First-principles data

compound; case; method; remark; shortest bond length Zr-O [Å]; longest bond length Zr-O [Å]; bond length Zr-F (to the adsorbate) [Å]
bare monoclinic ZrO2(-111); "surface Zr atom (bonded to 6 O, and to F of the adsorbate; 0.9 Å below the adsorbate-free surface's top heavy atom; one of 3 alike) beside reacted WF6 (split into F5W (on O and Zr) and F (on Zr)), coverage 0.75 per nm²"; r2SCAN+rVV10; other products may be lower; 2.02; 2.37; 2.14